Simulation summary

We ran N12 on TaCo6Al (P-6m2) and found that its density of states within about 0.4 eV of the Fermi level is 1.399 states/eV per atom, its spin polarisation near the Fermi level is -38.18 % and its largest spin moment on one atom is 0.969 μB.
When the neutral Ti self-interstitial (Ti_i) in Ti3NbO8 (Pmm2, No. 25) (supercell size: 24 atoms) is calculated with DFT-r2SCAN, the density of states within about 0.4 eV of the Fermi level is 0.615 states/eV per atom.
When a neutral Ge monovacancy (V_Ge) (8-fold site) in Ni3PtRu3Ge4 (P3m1, No. 156) (supercell size: 33 atoms) is calculated with DFT-PBEsol, the density of states within about 0.4 eV of the Fermi level is 0.783 states/eV per atom.
We ran DFT-r2SCAN on F substituting for O in CaMn7O12 (Im-3) (8.33% F) (remark: not the ground state) and found that its density of states within about 0.4 eV of the Fermi level is 0.159 states/eV per atom, its spin polarisation near the Fermi level is 99.86 %, its net spin moment of the cell is 28 μB and its largest spin moment on one atom is 3.594 μB.